DFT results

| crystal | space group | system | theory | result |
|---|---|---|---|---|
| Cd3S2Se | P-3m1 | Bi substituting for S, 12.5% Bi | r²SCAN | cell parameter a 3.947 angstrom; cell length c 9.783 angstrom; average distance from the dopant site to its 6 nearest neighbors 2.918 angstrom; volume change per atom 3.998 % |
| LiMg2 | P63/mmc | - | GGA-PBE | cell parameter a 3.151 angstrom; cell length c 15.12 angstrom; mass per unit volume 1.419 g/cm3; average nearest-neighbour interatomic distance 3.064 angstrom; shortest interatomic distance 3.064 angstrom |